a thermal average over PBEsol's bands (fitted to HSE06's, with spin-orbit coupling) predicts that BeZnSi2As4 [I-4] has an electron conductivity effective mass of 0.35 m_0.